compound; case; functional; remark; thermochemical threshold at 0 K [eV]
gas-phase dissociative ionization e⁻ + BCl2(dmae) → BCl2⁺ + dmae + 2 e⁻; dmae: 2-dimethylaminoethoxo; PBE0-D3(BJ)//ωB97X-D3(BJ); not checked against measurements; 13.49
gas-phase dissociative electron attachment e⁻ + Sn(vinyl)4 → Sn(vinyl)3 + C2H3⁻; -; ωB97M-V//ωB97X-D3(BJ); not checked against measurements; 2.57
gas-phase electron-impact dissociative ionization IrI3 + e⁻ → I⁺ + IrI2 + 2e⁻; -; CCSD(T)//ωB97X-D3(BJ); "not checked against measurements; includes a large, rough spin-orbit shift; a ground state's spin is unsure"; 11.68
reaction GaF3(CO)(g) + e⁻ → GaF2(CO)⁻(g, weakly bound fragment complex) + F(g); -; CCSD(T)//ωB97X-D3(BJ); not checked against measurements; 2.69
reaction MoOCl(g) + e⁻ → MoCl⁻(g) + O(g); -; B2GP-PLYP-D3(BJ)//ωB97X-D3(BJ); "not checked against measurements; a ground state's spin is unsure"; 5.33
the gas-phase dissociative ionization e⁻ + GaMe2(NEtMe) → GaMe2⁺ + NEtMe + 2 e⁻; -; PBE0-D3(BJ)//ωB97X-D3(BJ); not checked against measurements; 9.14
the gas-phase dissociative ionization e⁻ + Si(NMe2)3(OH) → Si(NMe2)2(OH)⁺ + NMe2 + 2 e⁻; -; r2SCAN-D4//ωB97X-D3(BJ); not checked against measurements; 9.40
gas-phase dissociative electron attachment e⁻ + HfMe2 → HfMe⁻ + CH3; -; r2SCAN-D4//ωB97X-D3(BJ); "not checked against measurements; the spin-orbit correction may lower a closed shell slightly too much"; 2.72
GaH(NH3)⁺ + H + 2e⁻ channel in electron ionization of gaseous GaH2(NH3); -; B2GP-PLYP-D3(BJ)//ωB97X-D3(BJ); not checked against measurements; 8.85
gas-phase dissociative electron attachment e⁻ + BH2(OtBu) → BH(OtBu) + H⁻; -; CCSD(T)//ωB97X-D3(BJ); not checked against measurements; 3.67
gas-phase electron-impact dissociative ionization CoOBr2 + e⁻ → Br⁺ + CoOBr + 2e⁻; -; r2SCAN-D4//ωB97X-D3(BJ); "not checked against measurements; the double hybrid and the other functionals disagree"; 13.80
gas-phase ion-pair formation e⁻ + InH2(OiPr) → InH(OiPr)⁺ + H⁻ + e⁻; -; B2GP-PLYP-D3(BJ)//ωB97X-D3(BJ); not checked against measurements; 9.02
the gas-phase ion-pair formation e⁻ + ZnMeI → ZnI⁻ + CH3⁺ + e⁻; -; CCSD(T)//ωB97X-D3(BJ); not checked against measurements; 10.63
gas-phase ion-pair formation e⁻ + OtBu → Me2CO⁺ + CH3⁻ + e⁻; parent molecule: tert-butoxyl radical; B2GP-PLYP-D3(BJ)//ωB97X-D3(BJ); not checked against measurements; 9.66
I⁻ + Ni channel in DEA to gaseous NiI; -; B2GP-PLYP-D3(BJ)//ωB97X-D3(BJ); not checked against measurements; 0.00
the gas-phase dissociative ionization e⁻ + TaF2(OH) → TaF(OH)⁺ + F + 2 e⁻; -; PBE0-D3(BJ)//ωB97X-D3(BJ); not checked against measurements; 13.74
reaction Y(SiH3)Cl2(g) + e⁻ → Y(SiH3)Cl⁻(g) + Cl(g); -; B2GP-PLYP-D3(BJ)//ωB97X-D3(BJ); not checked against measurements; 3.83
gas-phase electron-impact dissociative ionization NbF2Cl + e⁻ → F⁺ + NbFCl + 2e⁻; -; r2SCAN-D4//ωB97X-D3(BJ); not checked against measurements; 23.44
gas-phase dissociative electron attachment e⁻ + c-C4H2F6 → C4HF6 (SMILES FC1(F)[CH]C(F)(F)C1(F)F) + H⁻; parent molecule: 1,1,2,2,3,3-hexafluorocyclobutane; ωB97M-V//ωB97X-D3(BJ); not checked against measurements; 3.66
the gas-phase dissociative electron attachment e⁻ + GeH2(PMe3) → GeH2⁻ + PMe3; -; CCSD(T)//ωB97X-D3(BJ); not checked against measurements; 0.37
the gas-phase ion-pair formation e⁻ + MgH → Mg⁺ + H⁻ + e⁻; -; r2SCAN-D4//ωB97X-D3(BJ); not checked against measurements; 8.22
gas-phase dissociative electron attachment e⁻ + SnMeI → SnI + CH3⁻; -; B2GP-PLYP-D3(BJ)//ωB97X-D3(BJ); not checked against measurements; 2.30
reaction TiOF2(g) + e⁻ → TiOF⁻(g) + F(g); -; ωB97M-V//ωB97X-D3(BJ); "not checked against measurements; a ground state's spin is unsure"; 4.89
gas-phase dissociative electron attachment e⁻ + ZnMeF → ZnF + CH3⁻; -; B2GP-PLYP-D3(BJ)//ωB97X-D3(BJ); not checked against measurements; 3.23
electron-impact fragmentation of LaFCl2 gas into the cation LaFCl⁺ and the atomic anion Cl⁻; -; ωB97M-V//ωB97X-D3(BJ); not checked against measurements; 7.53
the gas-phase dissociative electron attachment e⁻ + PtOCl → PtO⁻ + Cl; -; ωB97M-V//ωB97X-D3(BJ); "not checked against measurements; a ground state's spin is unsure; spin-contaminated"; 1.23
the gas-phase dissociative electron attachment e⁻ + LaH2(OH) → LaH(OH)⁻ + H; -; ωB97M-V//ωB97X-D3(BJ); not checked against measurements; 2.31
reaction BClBr(g) + e⁻ → BBr⁻(g) + Cl(g); -; CCSD(T)//ωB97X-D3(BJ); not checked against measurements; 3.23
dissociative electron capture by Co(C2H4) in the gas phase to form Co⁻ and C2H4; -; B2GP-PLYP-D3(BJ)//ωB97X-D3(BJ); "not checked against measurements; a ground state's spin is unsure"; -0.75
the gas-phase dissociative electron attachment e⁻ + TaCl4(StBu) → TaCl3(StBu)⁻ + Cl; -; r2SCAN-D4//ωB97X-D3(BJ); not checked against measurements; 2.17
gas-phase dissociative ionization e⁻ + MnCp(OH) → Mn(OH)⁺ + Cp + 2 e⁻; -; ωB97M-V//ωB97X-D3(BJ); not checked against measurements; 10.70
reaction HCO(g) + e⁻ → CH⁻(g) + O(g); -; ωB97M-V//ωB97X-D3(BJ); not checked against measurements; 7.05